DFT results

sodium ethanedioate (Na2C2O4) (space group P2_1/c), free holes | r2SCAN + SOC (remark: The holes are so heavy that they may hop rather than move in bands, which the calculation assumes) | highest power factor over relaxation time (600 K): 22 ×10¹⁰ W/(m K² s) | highest power factor over relaxation time (900 K): 19 ×10¹⁰ W/(m K² s)
HfZr2RhAu2Al3 (space group Amm2), 197Au Mössbauer spectrum | r²SCAN | quadrupole splitting (Au): -1.27 mm/s | field gradient Vzz (Au): -11.9 ×10²¹ V/m² | field gradient's asymmetry (Au): 0.24
Pm2GeCl2 (space group R-3m) | r2SCAN+rVV10 shifted to the HSE06 gap (remark: 4f levels left out) | direct absorption at 589 nm: 35 per μm | efficiency of an ideal solar cell 0.5 μm thick by direct absorption: 8.4 %
Mn2Fe3Ga3 (space group Pmmm) | r2SCAN + SOC | magnetic anisotropy constant: 0.91 MJ/m³ | magnetic anisotropy energy: 0.12 meV per magnetic atom | magnetic anisotropy field: 1.5 T | magnetic hardness parameter: 0.71 | bound on the energy product: 458 kJ/m³
Cd5Te4Se (space group P3m1), conduction-band electrons | r2SCAN + SOC (remark: The undoped crystal's own electrons and holes change the coefficient by 10 μV/K or more up to 10¹⁸ per cm³ at 900 K, and the second set's often at heavier doping and lower temperature too. Those values hang on the gap, and on giving electrons and holes the same relaxation time. r2SCAN usually makes a gap too narrow. HSE06 gives these bands a gap of 0.89 eV) | highest power factor over relaxation time (300 K): 1.1 ×10¹⁰ W/(m K² s) | highest power factor over relaxation time (600 K): 2.4 ×10¹⁰ W/(m K² s) | highest power factor over relaxation time (900 K): 3.6 ×10¹⁰ W/(m K² s)
Na2Se2O7 (space group P-1), temperature: 300 K | r²SCAN | lattice thermal conductivity within one 100 nm grain (b): 1.1 W/(m K)
I4/mmm Bi2O2Se(112) on I41/a SrAu2O4(101) | r2SCAN+rVV10 with HSE06 band edges | conduction offset (film less substrate): -1.06 eV
orthorhombic ZnAs(001) with a tetragonal SnO2(101) overlayer | r2SCAN+rVV10 with HSE06 band edges | valence offset (film less substrate): -2.69 eV | conduction offset (film less substrate): -0.75 eV